Computed values

bare Mo(110) slab, surface Mo atom (bonded to 10 Mo, and to C of the adsorbate; 0.1 Å above the adsorbate-free surface's top heavy atom; one of 2 alike) beside intact adsorbed C2H2, adsorbed at a surface density of 0.89 × 10¹⁴ per cm² | r2SCAN on r2SCAN+rVV10 geometries | Bader atomic charge q(Mo) in the electronic ground state: 0.28 e | final-state Bader charge of Mo, including the core-hole charge: -0.19 e